Computed values

InCuRu2Sc4 (R-3m, #166) was studied in DFT (r2SCAN), where its electronic density of states at the Fermi level N(EF) equals 0.53 per eV per atom.